B2GP-PLYP-D3(BJ)//ωB97X-D3(BJ) predicts that gaseous SiH(NHtBu)2 (name: bis(tert-butylamido)hydridosilicon) (remark: not checked against measurements) has a vertical ionization energy of 6.53 eV, an adiabatic ionization energy of 5.11 eV, a vertical electron affinity of 0.13 eV, an adiabatic electron affinity of 0.91 eV and an anion vertical detachment energy of 1.56 eV.
CCSD(T)//ωB97X-D3(BJ) gives gaseous AlMe2(NCO) (name: (isocyanato)dimethylaluminium) (remark: not checked against measurements) a vertical ionization energy of 10.18 eV, an adiabatic ionization energy of 9.53 eV, an adiabatic electron affinity of 0.46 eV and an anion vertical detachment energy of 1.37 eV.
r2SCAN-D4//ωB97X-D3(BJ) predicts that gaseous MoF2Cl4 (name: tetrachlorodifluoromolybdenum) (remark: not checked against measurements) has a vertical ionization energy of 10.76 eV, an adiabatic ionization energy of 10.23 eV, a vertical electron affinity of 4.14 eV, an adiabatic electron affinity of 4.47 eV and an anion vertical detachment energy of 4.50 eV.
r2SCAN-D4//ωB97X-D3(BJ) predicts that gaseous SeO2(OH)2 (name: dihydroxodioxoselenium) (remark: not checked against measurements) has a vertical ionization energy of 11.65 eV, an adiabatic ionization energy of 11.04 eV, a vertical electron affinity of 0.23 eV, an adiabatic electron affinity of 1.97 eV and an anion vertical detachment energy of 3.59 eV.
B2GP-PLYP-D3(BJ)//ωB97X-D3(BJ) predicts that gaseous IrH(CO)2 (name: dicarbonylhydridoiridium) (remark: not checked against measurements) has a vertical ionization energy of 8.69 eV, an adiabatic ionization energy of 8.33 eV, a vertical electron affinity of 1.31 eV, an adiabatic electron affinity of 1.78 eV and an anion vertical detachment energy of 2.27 eV.
B2GP-PLYP-D3(BJ)//ωB97X-D3(BJ) predicts that gaseous Au(PH3) (name: (phosphine)gold) (remark: not checked against measurements) has a vertical ionization energy of 6.68 eV, an adiabatic ionization energy of 6.51 eV, a vertical electron affinity of 0.78 eV, an adiabatic electron affinity of 1.49 eV and an anion vertical detachment energy of 2.23 eV.
PBE0-D3(BJ)//ωB97X-D3(BJ) gives gaseous HfCp(OMe)2 (name: (cyclopentadienyl)dimethoxohafnium) (remark: not checked against measurements) a vertical ionization energy of 5.77 eV and an adiabatic ionization energy of 5.65 eV.
PBE0-D3(BJ)//ωB97X-D3(BJ) predicts that gaseous HfHF2 (name: difluorohydridohafnium) (remark: not checked against measurements) has a vertical ionization energy of 8.22 eV, an adiabatic ionization energy of 7.70 eV, a vertical electron affinity of 0.80 eV, an adiabatic electron affinity of 0.79 eV and an anion vertical detachment energy of 0.88 eV.